Simulation summary

rutile-type CaBr2 in P42/mnm, neutral Br vacancy, 24-atom cell, Br-rich
functional: MACE-MPA-0 (machine-learned potential)
formation energy: 3.48 eV